Simulation summary

Q: What does r2SCAN give for Ca$_{3}$PbF$_{2}$ [Cmcm, No. 63]?
A: The elastic constant (C11) is 72.4 GPa, the elastic constant (C12) is 27.1 GPa, the elastic constant (C13) is 27.6 GPa, the elastic constant (C22) is 64.4 GPa, the elastic constant (C23) is 28.2 GPa and the elastic constant (C33) is 92.4 GPa.

Task: estimate the r2SCAN+U result for BaMn$_{2}$Ru$_{4}$O$_{11}$ [C2/c, No. 15].
Answer: elastic constant (C11) 286 GPa, elastic constant (C12) 141 GPa, elastic constant (C13) 120 GPa, elastic constant (C22) 276 GPa, elastic constant (C23) 105 GPa and elastic constant (C33) 202 GPa

Q: What does r2SCAN give for Ba$_{3}$Pb$_{2}$(BO$_{3}$)$_{3}$Cl [C222$_{1}$, No. 20]?
A: The elastic constant (C11) is 90.6 GPa, the elastic constant (C12) is 32.9 GPa, the elastic constant (C13) is 45.9 GPa, the elastic constant (C22) is 72.2 GPa, the elastic constant (C23) is 45.3 GPa and the elastic constant (C33) is 85.7 GPa.

Q: What does r2SCAN+U give for Zn3Ni2Mn4O12 [C2/c]?
A: The elastic constant (C11) is 244 GPa, the elastic constant (C12) is 144 GPa, the elastic constant (C13) is 157 GPa, the elastic constant (C22) is 252 GPa, the elastic constant (C23) is 152 GPa and the elastic constant (C33) is 245 GPa.

Q: What does r2SCAN give for Ba$_{2}$V$_{2}$Te$_{2}$O$_{11}$ [P2$_{1}$/m, No. 11]?
A: The elastic constant (C44) is 26.5 GPa, the elastic constant (C55) is 20.6 GPa, the elastic constant (C66) is 16.0 GPa, the elastic constant (C15) is -6.0 GPa, the elastic constant (C25) is 7.8 GPa and the elastic constant (C35) is 5.8 GPa.

Task: estimate the r2SCAN result for SrSc4O6 [Cmcm].
Answer: elastic constant (C11) 306 GPa, elastic constant (C12) 103 GPa, elastic constant (C13) 88.6 GPa, elastic constant (C22) 270 GPa, elastic constant (C23) 109 GPa and elastic constant (C33) 256 GPa

Q: What does r2SCAN+U give for pyrochlore Mn$_{2}$Sb$_{2}$O$_{7}$?
A: The elastic constant (C11) is 308 GPa, the elastic constant (C12) is 107 GPa and the elastic constant (C44) is 95.1 GPa.

Q: What does r2SCAN give for Y2AgIn2 [C2/m]?
A: The elastic constant (C11) is 116 GPa, the elastic constant (C12) is 43.9 GPa, the elastic constant (C13) is 42.5 GPa, the elastic constant (C22) is 113 GPa, the elastic constant (C23) is 55.0 GPa and the elastic constant (C33) is 104 GPa.

Q: What does r2SCAN+rVV10 give for C$_{11}$H$_{12}$ClNO$_{4}$ [P$\bar{1}$, No. 2]?
A: The elastic constant (C44) is 11.1 GPa, the elastic constant (C55) is 5.9 GPa, the elastic constant (C66) is 4.5 GPa, the elastic constant (C14) is 1.8 GPa, the elastic constant (C15) is 1.5 GPa and the elastic constant (C16) is -1.1 GPa.

Q: What does r2SCAN give for Ba$_{2}$PN$_{3}$ [P$\bar{1}$, No. 2]?
A: The elastic constant (C11) is 119 GPa, the elastic constant (C12) is 40.0 GPa, the elastic constant (C13) is 49.6 GPa, the elastic constant (C22) is 164 GPa, the elastic constant (C23) is 59.0 GPa and the elastic constant (C33) is 160 GPa.

Q: What does r2SCAN+rVV10 give for Y$_{5}$InTe$_{4}$ [I4/m, No. 87]?
A: The elastic constant (C11) is 135 GPa, the elastic constant (C12) is 33.0 GPa, the elastic constant (C13) is 16.0 GPa, the elastic constant (C33) is 165 GPa, the elastic constant (C44) is 21.7 GPa and the elastic constant (C66) is 37.0 GPa.

Q: What does r2SCAN give for Cu$_{5}$Au$_{2}$Si [I4/mmm, No. 139]?
A: The elastic constant (C11) is 239 GPa, the elastic constant (C12) is 90.2 GPa, the elastic constant (C13) is 154 GPa, the elastic constant (C33) is 166 GPa, the elastic constant (C44) is 79.7 GPa and the elastic constant (C66) is 10.4 GPa.

Task: estimate the r2SCAN+rVV10 result for PdAsSe$_{4}$ [P2/m, No. 10].
Answer: elastic constant (C44) 10.4 GPa, elastic constant (C55) 12.6 GPa, elastic constant (C66) 40.3 GPa, elastic constant (C15) 2.4 GPa, elastic constant (C25) -3.5 GPa and elastic constant (C35) 0.4 GPa

Task: estimate the r2SCAN+rVV10 result for Tm(NO$_{3}$)$_{3}$ [P2$_{1}$/c, No. 14].
Answer: elastic constant (C44) 10.4 GPa, elastic constant (C55) 10.7 GPa, elastic constant (C66) 19.4 GPa, elastic constant (C15) -5.5 GPa, elastic constant (C25) -3.2 GPa and elastic constant (C35) -6.1 GPa

Task: estimate the r2SCAN+U result for VO$_{2}$ [P4/ncc, No. 130].
Answer: elastic constant (C11) 208 GPa, elastic constant (C12) 109 GPa, elastic constant (C13) 138 GPa, elastic constant (C33) 316 GPa, elastic constant (C44) 52.9 GPa and elastic constant (C66) 54.4 GPa

Task: estimate the r2SCAN result for Ag$_{2}$In$_{2}$Ga [C2/m, No. 12] (remark: elastically unstable).
Answer: elastic constant (C11) 80.6 GPa, elastic constant (C12) 38.8 GPa, elastic constant (C13) 46.3 GPa, elastic constant (C22) 102 GPa, elastic constant (C23) 48.1 GPa and elastic constant (C33) 95.4 GPa